Within harmonic transition-state theory on r2SCAN+rVV10//rev-vdW-DF2, the reaction Zn(C2H5)2* + WCl5* → Zn(C2H5)2Cl* + WCl4* on W(110) (remark: the same calculation in rev-vdW-DF2 missed its lab check on barriers; a bond is so stretched that an adsorbate may be little more than its pieces; only an estimate, as no saddle converged) is found to have a 300 °C reverse rate constant per site at unit coverages, log10(k/s⁻¹) of 13.1.
the loss of one H atom from adsorbed HCHO to the Rh(111) surface, leaving HCO* and H*, at a CO precoverage of 9.9 per nm² (simulation cell of 1.01 nm² in the surface plane) was studied in rev-vdW-DF2 (remark: the barrier may be too high, as the path starts above the reactants' lowest state), where its transition-state C–H bond length for the bond being broken equals 1.51 Å, its rigid-slab imaginary frequency at the first-order saddle point, given as a positive number equals 536 1/cm, its total net Bader charge of the adsorbed species in the TS geometry equals -0.21 e and its ZPE correction to the forward barrier equals -0.13 eV.
The Ba_Hf-Hᵢ complex in monoclinic HfO₂ (P2₁/c) (charge -3, on the O site with 3 Hf at 2.04 to 2.14 Å, atom: O with 2 Hf at 1.96 to 2.05 Å, 2 O at 2.37 to 2.51 Å and 1 Ba at 2.45 Å, part of the defect) was studied in r2SCAN ΔSCF (remark: such values missed their lab check), where its O 1s core-level binding energy shift relative to the average over O sites in the perfect crystal equals -1.79 eV, its O 1s BE shift due to initial-state effects, relative to the pristine bulk value averaged over O sites equals -1.66 eV and its final-state term of the O 1s CLS (referenced to the mean of all O sites in the defect-free bulk) equals -0.13 eV.
polar orthorhombic (Pca21) HfO₂ with Ce on 12.5% of the cation sites (ε = -2% (biaxial), (001) film, Hf₂₈Ce₄O₆₄ SQS supercell, uniform P reversal along the tetragonal-mediated path) was studied in HSE06 on r2SCAN+rVV10 geometries, where its theoretical Eg (at the transition state) equals 4.14 eV.
Bi_Mg in MgO (q = +1) was studied in PBEsol (partly with r2SCAN force constants) + T-matrix (remark: not checked against measurements; the defect's scattering is probably a little low; a charged defect's resonance can depend on the cell's size), where its frequency of the lowest phonon-scattering resonance, sharp or broad, determined from scattering phase shifts equals 3.2 THz.
The C_N-Zr_Al complex in AlN (charge -1, spin 1/2, about Cs symmetry, nucleus: Al with 4 N at 1.87 to 1.93 Å, 2.91 Å from the atom with the most spin, mean of 2 alike) was studied in DD-PBE0 on HSE06 geometries (remark: the isotropic part lacks core polarization), where its isotropic hyperfine parameter a for ²⁷Al equals -2.13 MHz and its axial part b of the aluminum-27 hyperfine interaction (A∥ = A_iso + 2b) equals 2.36 MHz.
The Hf_Y-Hf_Y complex in cubic Y₂O₃ (Ia3̄) (charge -1, spin 1/2, on the Y site with 6 O at a mean 2.28 Å and the Y site with 6 O at a mean 2.28 Å, about C1 symmetry, nucleus: O with 4 Y at 2.23 to 2.27 Å, 4.42 Å from the atom with the most spin) was studied in hybrid DFT (HSE06), where its net p-electron spin within the atom's projector augmented-wave sphere equals 0.012 electrons.
substitutional Pd at the Mo site 4.1 Å below the Si-terminated Mo₃Si(110) surface was studied in rev-vdW-DF2, where its Δz of Pd from the topmost clean-surface atoms (positive outward) equals -4.11 Å, its displacement Δr of Pd from its nominal lattice site equals 0.08 Å, its closest palladium–molybdenum contact distance equals 2.54 Å, its closest palladium–silicon contact distance equals 2.70 Å, its Pd Bader charge equals -0.62 e and its maximum host-atom displacement Δr_max equals 0.12 Å.
The La_Hf-Ti_Hf complex in tetragonal HfSiO₄ (I4₁/amd) (lowest-energy structure taken separately for each charge) was studied in DD-r2SCAN (remark: not checked against measurements), where its lowest principal elastic dipole moment at charge -1 and EF = Ev (positive sign: defect expands the lattice) equals 16.6 eV, its middle of the three eigenvalues of the elastic dipole P, charge state q = -1, Fermi level pinned at the VBM, P > 0 for expansion equals 16.8 eV and its elastic dipole tensor, max. principal value (q = -1, EF at VBM, > 0 for expansion) equals 20.9 eV.
Within r2SCAN+rVV10, the reaction WF6 → WF5* + F* (dissociative adsorption) on clean (101̄0) surface of GaN (0.99 nm² slab cell) (remark: the saddle covers only a later part of the step) is found to have a TS distance between the W and N atoms that become bonded of 1.92 Å, a TS distance between the F and Ga atoms that become bonded of 1.80 Å, a d(W–F) at the TS (bond cleaved) of 2.57 Å and a lower bound on the magnitude of the imaginary frequency at the transition state of 84 1/cm.
A Ga atom (bonded to 4 O; 3.52 Å from the defect) at an O vacancy holding two H (charge 0; as two H on metals; the missing O was bonded to 2 In and 1 Ga; nearest metals Ga at 1.9 Å, Ga at 2.7 Å, In at 2.9 Å, Ga at 3.2 Å and In at 3.3 Å) in amorphous indium gallium oxide with an atomic In:Ga ratio of 1:2 was studied in DFT (r2SCAN) (remark: not checked against measurements; a learned potential made the glass; with the core hole its sign may differ), where its initial-state Ga 1s binding energy relative to the average for gallium in the defect-free film equals 0.04 eV and its defect-induced initial-state shift in the Ga 1s binding energy of the same atom equals -0.21 eV.
Within DFT (r2SCAN), 2H-CdS (P6₃mc) doped with In at 6.25% of the Cd sites (1.2×10²¹ In per cm³) (non-SOC calculation, ordered array of charge-neutral dopants, undoped r2SCAN+rVV10 cell parameters) (remark: not checked against measurements) is found to have an EF relative to the CB edge (undoped host, rigid bands, equal number of added electrons) of 1.348 eV and a g(EF) of the undoped host in the rigid-band model at equal electron concentration of 2.3e+21 per eV per cm³.
An ordered monolayer of the carboxylic acid C13H23F3O2 (R-COOH → RCOO* + ½ H2, R = 12,12,12-trifluorododecyl) on bare Cu(100) (3.16 molecules per nm², 1 per cell) was studied in rev-vdW-DF2 (remark: not checked against measurements), where its energy change per molecule on reaction of the gas with the uncoated surface (negative if energy is released) equals -1.87 eV, its monolayer formation energy per unit area from the uncoated surface and the gas (negative if favourable) equals -5.9 eV/nm² and its bare-substrate work function equals 4.81 eV.
Within r2SCAN+rVV10 on rescaled rev-vdW-DF2 geometries, a single S-for-Ti substitution 1.1 Å under the mixed Si–Ti termination of Ti₅Si₃(0001) (S shifts off the site during geometry optimization) (remark: the same calculation in rev-vdW-DF2 missed its lab check on pure metals; the slab may have a lower magnetic state; metastable, as the impurity lies over 1 eV lower away from the site) is found to have a substitution energy of S for Ti (S referenced to gas-phase H₂S minus H₂, Ti to solid Ti) of 2.74 eV and an E_seg (vs. equivalent site 3.8 Å deep, negative when this site is preferred) of -0.01 eV.
An O atom (bonded to 3 Ga; 3.14 Å from the defect) at an O vacancy (charge +2; the missing O was bonded to 2 Ga and 1 Zn; nearest metals Ga at 2.0 Å, Ga at 2.3 Å, Zn at 2.5 Å, Ga at 3.1 Å and Ga at 3.4 Å) in amorphous gallium zinc oxide with an atomic Ga:Zn ratio of 2:1 was studied in LAK on r2SCAN geometries (remark: such values missed their lab check; a learned potential made the glass; includes a lasting rearrangement of the glass), where its oxygen-17 quadrupolar coupling C_Q equals 5.58 MHz.
One Ar atom in CaMgSi₂O₆ (amorphous) (at one cell's bottleneck, in a ring of 1 Ca, 2 Mg, 3 Si and 6 O atoms, centred 1.53 Å from the nearest atom of the undisturbed glass, closest contact Ar to O 2.50 Å, at the transition state) was studied in r2SCAN+rVV10 (remark: a learned potential made the glass; bonds of the glass change), where its rigid-host harmonic ω_max of the guest equals 310 1/cm and its harmonic wavenumber ν̃ of the 2nd highest guest mode in a rigid glass matrix equals 180 1/cm.